r2SCAN+rVV10, from the Fermi surface gives Te3Se4 [R-3m] an average plasma frequency ωp of 9.19 eV.
r2SCAN+rVV10 gives AgMg2AlS4 (silver magnesium aluminum sulfide) [Cmmm, No. 65] a ΔEf of -1.24 eV per atom.
r²SCAN gives a (1 1 1) slab of thallium hexachlorostannate (Tl2SnCl6) [Fm-3m, No. 225] an E_vac − E_VBM of 7.65 eV.
r²SCAN predicts that CeV4O12 [P4/nbm] has a shear modulus μ of 24 GPa and an elastic modulus of 53 GPa.
r2SCAN+U gives PbMnO3 [R3m] a ΔEf of -1.52 eV per atom.
GGA-PBEsol gives the (103) surface of YCo2Si2 [I4/mmm] (no spin) an E_surf of 2.03 J m-2.
HSE predicts that calcium tungstate (CaWO4) [I41/a, No. 88] has a calculated bandgap of 5.83 eV.
r2SCAN+U gives a (1 1 0) slab of Bi2MnTiO6 (bismuth manganese titanium oxide) [Pc, No. 7] an E_surf of 0.86 J m-2.